* amorphous InGaZnO4 of low density (5.53 g/cm³), Zn atom (bonded to 4 O at 1.91 to 2.03 Å), defect-free, quenched sample 8: HSE06 on r²SCAN geometries (remark: such values missed their lab check; a learned potential made the glass) quadrupole coupling C_Q of ⁶⁷Zn -17.2 MHz